zinc-blende GaAs, O_{i}, q = -2 by GGA-PBEsol -> distance from O to Ga (the 4 nearest Ga) 2.08 Å, stretching force constant between O and Ga (the 4 nearest Ga) 2.3 eV/Å², distance from O to As (the 6 nearest As) 2.98 Å, stretching force constant between O and As (the 6 nearest As) 2.1 eV/Å²
alpha-Ga2O3 (No. 167) by GGA-PBEsol -> distance from O to Ga (the 2 nearest Ga) 1.93 Å, stretching force constant between O and Ga (the 2 nearest Ga) 6.1 eV/Å², distance from O to Ga (the 3rd to 4th nearest Ga) 2.08 Å, stretching force constant between O and Ga (the 3rd to 4th nearest Ga) 1.3 eV/Å²
alpha-GaN, O_{i}, q = -2 by HSE -> distance from O to Ga (the 4th to 6th nearest Ga) 2.51 Å, stretching force constant between O and Ga (the 4th to 6th nearest Ga) -1.9 eV/Å²
ZnInGaO4 (R3m), ordered model, (1 Ga + 3 Zn)-coordinated O site by HSE -> distance from O to Ga (the nearest Ga) 1.97 Å, stretching force constant between O and Ga (the nearest Ga) 4.7 eV/Å², distance from O to Zn (the 3 nearest Zn) 2.00 Å, stretching force constant between O and Zn (the 3 nearest Zn) 4.9 eV/Å²